At the HSE06+D3(BJ) level, the neutral C vacancy in Ti2CF2 MXene (35-atom cell) shows a DOS near EF (about ±0.4 eV) of 0.342 states/eV per atom.